Calculated properties

According to r2SCAN+rVV10, antipolar orthorhombic (Pbca) Hf0.5Zr0.5O2 doped with 6.25 cat.% Sc, charge-compensated by oxygen vacancies on 1.56% of the O sites (clamped to the polar phase's (001) plane at -3% biaxial strain, in its own lowest orientation, one quasi-random Hf15Zr15Sc2O63 cell) has an effective number of nearest neighbors of Sc of 6.3, an average bond distance of Sc to its bonded neighbors of 2.134 Å, an effective number of nearest neighbors of Hf of 6.8, an average bond distance of Hf to its bonded neighbors of 2.124 Å, an effective number of nearest neighbors of Zr of 6.7 and an average bond distance of Zr to its bonded neighbors of 2.136 Å. According to HSE06 on r2SCAN geometries, an O atom (bonded to 4 In; 2.99 Å from the defect) at interstitial H (charge -1; as H on metal; nearest metals In at 1.8 Å, In at 1.9 Å, Ga at 2.8 Å, In at 3.4 Å and Ga at 3.5 Å) in amorphous InGaZnO_x (In/Ga/Zn molar ratio 2/1/1) (remark: such values missed their lab check; a learned potential made the glass; usually not the lowest form at this charge; the sign means little, as η is near 1) has a NQCC C_Q for ¹⁷O of 2.13 MHz. According to r²SCAN, a Zn atom (bonded to 4 O at 1.93 to 2.04 Å) in a-InGaZnO4 at a low density of 5.24 g/cm³ (defect-free, quenched sample 2) (remark: such values missed their lab check; a learned potential made the glass) has a nuclear quadrupole coupling constant C_Q of ⁶⁷Zn of 16.8 MHz and an electric field gradient asymmetry parameter of 0.07. According to RPBE, NiAl in Pm-3m, no. 221 (in uniaxial strain normal to (100), lateral lattice held) (remark: past the first instability in r2SCAN) has a true stress at 57% elongation of 28.9 GPa, a true stress at 60% elongation of 28.7 GPa, a true stress at 63% elongation of 28.4 GPa and a true stress at 66% elongation of 28.0 GPa. At the LAK on r2SCAN geometries level, an O atom (bonded to 3 Ga; 2.50 Å from the defect) at an O vacancy holding one H (charge -1; as H on metal; the missing O was bonded to 2 Ga and 1 Zn; nearest metals Ga at 1.2 Å, Ga at 1.8 Å, Zn at 2.5 Å, Ga at 3.3 Å and Ga at 3.3 Å) in amorphous gallium-zinc oxide (5:1 Ga:Zn) (remark: such values missed their lab check; a learned potential made the glass; metals trap two of the electrons, and in HSE06 such forms are almost never as stable as charge +1) shows a NQCC C_Q for ¹⁷O of 4.98 MHz. At the RPBE + harmonic transition-state theory on rescaled r2SCAN geometries and vibrations level, O migration by the interstitial mechanism in ScAl in Pm-3m (under 1 bar of O2, as if the solution stayed dilute and no compound formed) (remark: not checked against measurements; beyond the dilute limit, so only a formal value) shows a log10 P (permeability in atoms/m/s, T = 100 °C) of 47.9, a log10 P (permeability in atoms/m/s, T = 400 °C) of 34.6 and a log10 P (permeability in atoms/m/s, T = 800 °C) of 28.5. According to r2SCAN+rVV10, Hf(NMe2)4 on the clean Pt(111) surface (coverage 0.94 per nm², intact) has a surface distortion energy of 0.26 eV, an E(adsorbate in adsorbed geometry) − E(relaxed free adsorbate) of 3.04 eV, an adsorbate-surface interaction energy E_int at the adsorbed geometry of -7.52 eV and a nonlocal correlation contribution to the adsorption energy (dispersion) of -1.45 eV. At the r2SCAN+rVV10 level, MoO2Cl2 on unpassivated AlN(10-10) (coverage 1.08 per nm², intact) (remark: not checked against measurements; partly dissociated, with a bond stretched by over 18%; at best metastable, as a reacted form is lower in r2SCAN+rVV10) shows an adsorbate binding energy Eb (more negative = stronger binding) of -4.54 eV. According to B2GP-PLYP-D3(BJ)//ωB97X-D3(BJ), the gas-phase dissociative ionization e⁻ + Si(CH2Ph)F3 → SiF3⁺ + CH2Ph + 2 e⁻ (remark: not checked against measurements; spin-contaminated) has a thermochemical threshold Eth(0 K) of 12.95 eV. According to RPBE//rev-vdW-DF2, cleavage of hydrogen from surface-bound CH3C(C)CH2, with CH3C(C)CH and H both staying adsorbed, on TaSi2(10-12) terminated by silicon (remark: the surface itself rearranges) has an energy barrier for the surface reaction from the adsorbed initial state of 0.70 eV. According to LAK on r2SCAN geometries, a Ga atom (neighbours O at 1.84, 1.86, 1.90, 1.97 and 2.24 Å; nearest metal Zn at 2.95 Å; 4.84 Å from the defect) at an O vacancy (charge +1; the missing O was bonded to 2 Ga and 1 Zn; nearest metals Ga at 1.7 Å, Zn at 2.0 Å, Ga at 2.6 Å, Zn at 3.4 Å and Ga at 3.5 Å) in amorphous InGaZnO_x (In/Ga/Zn molar ratio 1/2/1) (remark: not checked against measurements; a learned potential made the glass; the isotropic part lacks core polarization; this form is never the stable one in HSE06) has a ⁶⁹Ga Fermi-contact hyperfine constant of 89.0 MHz, a ⁶⁹Ga principal HFCC (smallest in magnitude) of 86.0 MHz, a ⁶⁹Ga hyperfine tensor eigenvalue of second-largest magnitude of 86.0 MHz and a largest-magnitude ⁶⁹Ga A-tensor principal component of 96.0 MHz. At the r2SCAN+rVV10 level, the band of the rock of CH3 bonded to Si (mixed with the wag of SiH2 bonded to C and Ge; Si-C stretch of CH3 bonded to Si; the lower in wavenumber of 2 such; one mode per cell) at the reacting site after the step SiH3CH3(g) → SiH2CH3* + H* (at the two atoms of one dimer (bare Ge and bare Ge)) on otherwise hydrogen-saturated 2×1 silicon (001) surface (2.4 nm² cell) (remark: the product may have lower forms) shows a proportion of the band due to the named motion of 41 %. At the a collision-limit estimate on r2SCAN-D4//PBE0-D3(BJ) level, the gas-phase reaction SnMe3(NiPr2) → SnMe3 + NiPr2 (remark: not checked against measurements) shows an upper bound on log10(k∞/s⁻¹) at 200 °C of -5.4, an upper bound on log10(k∞/s⁻¹) at 300 °C of -1.0 and an upper bound on log10(k∞/s⁻¹) at 400 °C of 2.0. At the r2SCAN+rVV10 level, the reaction C=C + HF → C(F)-CH of one molecule with one C=C bond in hydrogenated amorphous carbon (a-C:H) with 36% H (modelled as C96H54) (mean over 3 typical bonds) (remark: this method missed its lab check on reaction energies; the glass is a bond-switching model) shows an E(product) − E(empty glass) − E(free molecule) of 0.10 eV. At the HSE06 on r2SCAN geometries level, a periodically ordered alloy containing 1 Sn_Ge per 2 Ge lattice sites in Ge in Fd-3m, no. 227 (neutral GeSn cell of symmetry F-43m, in tension along [111], other stresses relaxed) (remark: on a coarse k-mesh that may miss the band edges) shows an Eg at the highest stress reached in r2SCAN (highest filled to lowest empty state, 0 if the impurity supplies carriers) of 0.00 eV. At the r2SCAN ΔSCF on r2SCAN+rVV10 geometries level, a C atom (in a molecule with no bond to the surface; bonded to O and 2 C; one of 2 alike) of intact adsorbed 2,2,6,6-tetramethyl-3,5-heptanedione (enol) on α-cristobalite SiO2(101) with 4.9 single silanols per nm² (coverage 0.61 per nm²) (remark: its lab check passed, but had no case like this) shows a C 1s BE (vs. E_vac of the adsorbate-free surface, one-point calibration to experiment) of 292.71 eV. At the rev-vdW-DF2 on r2SCAN+rVV10 geometries level, one Zr atom on free-standing graphene with a divacancy whose 4 rim atoms are replaced by O (remark: the same calculation in r2SCAN+rVV10 missed its lab check) shows a transition-state energy relative to the isolated atom, for passage through the sheet of -4.36 eV and an energy change from an adatom on the pristine sheet to the transition state for crossing the sheet of -2.21 eV. At the PBEsol ΔSCF on r2SCAN+rVV10 geometries level, a surface Ru atom (bonded to 6 Al and 4 Ru, and to Cl of the adsorbate; 0.1 Å above the adsorbate-free surface's top heavy atom) beside reacted HCl (split into Cl (on Al and Ru) and H (on Ru)) on bare (110) face of RuAl (coverage 1.00 per nm²) (remark: its lab check passed, but had no case like this; other products may be lower) shows a XPS chemical shift of Ru 3d5/2 from the substrate component of 0.01 eV. According to PBEsol, O interstitial at the 1/2⟨111⟩ edge dislocation in Ta in Im-3m, no. 229 (Burgers vector 1/2⟨111⟩, line along ⟨112⟩, glide plane (110), one defect per 8.0 Å of line) has a dNN(O) at the dislocation core of 2.11 Å, a Löwdin atomic charge of O at the dislocation core of -0.50 e, a core-centre distance of the minimum-energy site of 3.1 Å and a percentage excess in Voronoi volume at its preferred site in the pristine core of 2.5 %. According to r2SCAN molecular dynamics, one impact of a neutral 5 eV Ar atom on (0001) graphite surface (incident at 45° from the normal, on a line that passes 1.90 Å from C at the top and 1.47 Å from C at the top, slab at 0 K, depths below the host's highest atom, negative above it) (remark: the total energy wasn't well conserved; one trajectory, not a mean) has a projectile kinetic energy Ek at time 1.3 fs of 5.03 eV, a projectile kinetic energy Ek at time 15.6 fs of 4.91 eV, a projectile kinetic energy Ek at time 28.6 fs of 4.37 eV, a projectile kinetic energy Ek at time 44.2 fs of 3.09 eV, a projectile kinetic energy Ek at time 49.4 fs of 2.73 eV and a projectile kinetic energy Ek at time 62.4 fs of 2.32 eV. At the r²SCAN level, the fcc Cu Σ17(410)[001] STGB with a solute Zn atom (substituting on the most compressed Cu site, one solute atom per 0.79 nm²) (remark: this method missed its lab check) shows an energy of the segregated solute minus that of the solute on a substitutional site in bulk Cu of 0.03 eV. At the r2SCAN+rVV10 level, a 6-atom Ti cluster on Mo(110) (lowest form found, unreacted with the surface) (remark: this method missed its lab check) shows a cluster binding energy per atom vs. separated adatoms on the surface (positive = bound) of 0.29 eV, a detachment energy of one atom to an isolated adatom of 0.39 eV, a per-atom energy with the bulk metal as zero of -0.26 eV, an Eb = (E_slab + n E_atom − E_cluster/slab)/n of 5.14 eV, a fragmentation energy into adsorbed clusters of 4 and 2 atoms of 0.55 eV and a fragmentation energy into adsorbed clusters of 3 and 3 atoms of 0.66 eV. According to CCSD(T)//ωB97X-D3(BJ), the gas-phase dissociation HfCpF2 → HfCpF + F (remark: not checked against measurements) has a bond dissociation energy (BDE) at 0 K of 6.77 eV. According to r2SCAN-D4//ωB97X-D3(BJ), electron-impact ion-pair formation from gas-phase TeBr(NH2) giving Te(NH2)⁺ and Br⁻ (remark: not checked against measurements; a ground state's spin is unsure) has a thermochemical threshold Eth(0 K) of 7.08 eV.